Simulation summary

Task: estimate the r²SCAN result for Zr3Al2O (P4132).
Answer: density ρ 5.71 g cm⁻³, formation energy ΔEcp relative to the most competing phases 4 meV atom⁻¹, cohesive energy per atom 5.84 eV atom⁻¹ and DOS at the Fermi level 0.30 per eV per atom

Q: What does r²SCAN give for CoSn-type iron monostannide?
A: The density ρ is 7.89 g cm⁻³, the formation energy ΔEcp relative to the most competing phases is 69 meV atom⁻¹, the cohesive energy per atom is 3.89 eV atom⁻¹ and the DOS at the Fermi level is 0.45 per eV per atom.

Task: estimate the r²SCAN result for CaTiAs2 (R-3m).
Answer: density ρ 4.66 g cm⁻³, formation energy ΔEcp relative to the most competing phases -10 meV atom⁻¹, cohesive energy per atom 4.31 eV atom⁻¹ and DOS at the Fermi level 0.20 per eV per atom

Q: What does r²SCAN give for La3ZrPd12 (Im-3m)?
A: The density ρ is 10.35 g cm⁻³, the formation energy ΔEcp relative to the most competing phases is 6 meV atom⁻¹, the cohesive energy per atom is 4.99 eV atom⁻¹ and the DOS at the Fermi level is 0.22 per eV per atom.

Q: What does r2SCAN+rVV10 give for HgTeSe2 (C2/m)?
A: The density ρ is 7.37 g cm⁻³, the formation energy ΔEcp relative to the most competing phases is 10 meV atom⁻¹ and the cohesive energy per atom is 2.29 eV atom⁻¹.

Task: estimate the r2SCAN+rVV10 result for Ba12Pd5Cu (C2/m).
Answer: density ρ 4.57 g cm⁻³, formation energy ΔEcp relative to the most competing phases 20 meV atom⁻¹, cohesive energy per atom 3.28 eV atom⁻¹ and DOS at the Fermi level 0.59 per eV per atom

Task: estimate the r²SCAN result for Nb5W4 (I4/mmm).
Answer: density ρ 13.06 g cm⁻³, formation energy ΔEcp relative to the most competing phases 14 meV atom⁻¹, cohesive energy per atom 7.15 eV atom⁻¹ and DOS at the Fermi level 0.70 per eV per atom

Task: estimate the r2SCAN+rVV10 result for CaHfN2 (R-3m).
Answer: density ρ 7.94 g cm⁻³, formation energy ΔEcp relative to the most competing phases -187 meV atom⁻¹ and cohesive energy per atom 6.51 eV atom⁻¹

Task: estimate the r2SCAN+rVV10 result for half-Heusler HfPtSn.
Answer: density ρ 12.93 g cm⁻³, formation energy ΔEcp relative to the most competing phases -221 meV atom⁻¹ and cohesive energy per atom 6.51 eV atom⁻¹

Q: What does r²SCAN give for Sc3Zr2In3 (Immm)?
A: The density ρ is 6.09 g cm⁻³, the formation energy ΔEcp relative to the most competing phases is 21 meV atom⁻¹, the cohesive energy per atom is 4.26 eV atom⁻¹ and the DOS at the Fermi level is 0.65 per eV per atom.

Experiment gives Na2TiGeO5 (P4/nmm) a density of 3.56 g/cm³ (single crystal, X-ray density, X-ray diffraction).
Task: estimate the r²SCAN result for Na2TiGeO5 (P4/nmm).
Answer: density ρ 3.61 g cm⁻³, formation energy ΔEcp relative to the most competing phases -12 meV atom⁻¹ and cohesive energy per atom 5.21 eV atom⁻¹

Task: estimate the r²SCAN result for LaYPd4 (Cmcm).
Answer: density ρ 8.91 g cm⁻³, formation energy ΔEcp relative to the most competing phases 32 meV atom⁻¹, cohesive energy per atom 4.93 eV atom⁻¹ and DOS at the Fermi level 0.28 per eV per atom

In the lab, MgP4 (P21/c) shows a density of 2.56 g/cm³ (CdP4 type, powder, directly measured density).
Task: estimate the r2SCAN+rVV10 result for MgP4 (P21/c).
Answer: density ρ 2.52 g cm⁻³, formation energy ΔEcp relative to the most competing phases -111 meV atom⁻¹ and cohesive energy per atom 3.60 eV atom⁻¹

Task: estimate the r2SCAN+rVV10 result for HgSb2 (I4122).
Answer: density ρ 7.71 g cm⁻³, formation energy ΔEcp relative to the most competing phases 73 meV atom⁻¹, cohesive energy per atom 2.02 eV atom⁻¹ and DOS at the Fermi level 0.17 per eV per atom

Task: estimate the r2SCAN+rVV10 result for ZnBe3Te4 (I-42m).
Answer: density ρ 5.27 g cm⁻³, formation energy ΔEcp relative to the most competing phases 10 meV atom⁻¹ and cohesive energy per atom 3.39 eV atom⁻¹

Task: estimate the r²SCAN result for Lu2In (P63/mmc).
Answer: density ρ 9.91 g cm⁻³, formation energy ΔEcp relative to the most competing phases -10 meV atom⁻¹, cohesive energy per atom 4.10 eV atom⁻¹ and DOS at the Fermi level 0.93 per eV per atom

Q: What does r²SCAN give for ZnGaPS (R3m)?
A: The density ρ is 4.12 g cm⁻³ and the cohesive energy per atom is 3.39 eV atom⁻¹.

Task: estimate the r²SCAN result for MgSnAsP (I212121).
Answer: density ρ 3.94 g cm⁻³, formation energy ΔEcp relative to the most competing phases 3 meV atom⁻¹ and cohesive energy per atom 3.21 eV atom⁻¹

Q: What does r²SCAN give for tetragonal thallium indium ditelluride (I4/mcm)?
A: The density ρ is 6.99 g cm⁻³, the formation energy ΔEcp relative to the most competing phases is -72 meV atom⁻¹ and the cohesive energy per atom is 2.75 eV atom⁻¹.

Q: What does vdW-DF3-opt2 give for PbPtSe (Pca21)?
A: The density ρ is 11.94 g cm⁻³, the formation energy ΔEcp relative to the most competing phases is 30 meV atom⁻¹ and the DOS at the Fermi level is 0.16 per eV per atom.

Q: What does r²SCAN give for Tb2Rh3Sn5 (Cmc21)?
A: The density ρ is 9.64 g cm⁻³, the formation energy ΔEcp relative to the most competing phases is -17 meV atom⁻¹ and the DOS at the Fermi level is 0.40 per eV per atom.

Q: What does r2SCAN+rVV10 give for Ca4Au3Sb (I4/mmm)?
A: The density ρ is 7.45 g cm⁻³, the formation energy ΔEcp relative to the most competing phases is 55 meV atom⁻¹, the cohesive energy per atom is 3.77 eV atom⁻¹ and the DOS at the Fermi level is 0.44 per eV per atom.

Task: estimate the r2SCAN+rVV10 result for Cu2MgSiTe4 (I-42m).
Answer: density ρ 5.22 g cm⁻³, formation energy ΔEcp relative to the most competing phases 25 meV atom⁻¹ and cohesive energy per atom 3.41 eV atom⁻¹

Q: What does PBEsol give for Sc2Sn5 (Pmmn)?
A: The density ρ is 6.91 g cm⁻³, the formation energy ΔEcp relative to the most competing phases is 1 meV atom⁻¹ and the DOS at the Fermi level is 0.41 per eV per atom.

As measured, B6As (R-3m) has a density of 3.58 g/cm³ (rhombohedral).
Task: estimate the r²SCAN result for B6As (R-3m).
Answer: density ρ 3.60 g cm⁻³, formation energy ΔEcp relative to the most competing phases -180 meV atom⁻¹ and cohesive energy per atom 5.93 eV atom⁻¹

Q: What does r2SCAN+rVV10 give for CsBeBr3 (R3m)?
A: The density ρ is 3.85 g cm⁻³, the formation energy ΔEcp relative to the most competing phases is 37 meV atom⁻¹ and the cohesive energy per atom is 3.35 eV atom⁻¹.

Task: estimate the r2SCAN+rVV10 result for Ba8CuIn2 (C2/m).
Answer: density ρ 4.84 g cm⁻³, formation energy ΔEcp relative to the most competing phases 36 meV atom⁻¹, cohesive energy per atom 2.71 eV atom⁻¹ and DOS at the Fermi level 0.61 per eV per atom

Task: estimate the vdW-DF3-opt2 result for CaSb2Te4 (R-3m).
Answer: density ρ 5.78 g cm⁻³ and formation energy ΔEcp relative to the most competing phases 37 meV atom⁻¹

Q: What does r2SCAN+rVV10 give for Ag2HgSnSe2S2 (C2)?
A: The density ρ is 6.11 g cm⁻³, the formation energy ΔEcp relative to the most competing phases is 29 meV atom⁻¹ and the cohesive energy per atom is 3.04 eV atom⁻¹.

Task: estimate the r2SCAN+rVV10 result for cesium tungstate (Pnma).
Answer: density ρ 5.40 g cm⁻³, formation energy ΔEcp relative to the most competing phases -115 meV atom⁻¹ and cohesive energy per atom 5.45 eV atom⁻¹

Q: What does r²SCAN give for AuBe2 (Fd-3m)?
A: The density ρ is 10.86 g cm⁻³, the formation energy ΔEcp relative to the most competing phases is 9 meV atom⁻¹, the cohesive energy per atom is 3.79 eV atom⁻¹ and the DOS at the Fermi level is 0.12 per eV per atom.

Q: What does r²SCAN give for Ti4O5 (P4/n)?
A: The density ρ is 5.00 g cm⁻³, the formation energy ΔEcp relative to the most competing phases is 54 meV atom⁻¹, the cohesive energy per atom is 6.61 eV atom⁻¹ and the DOS at the Fermi level is 0.37 per eV per atom.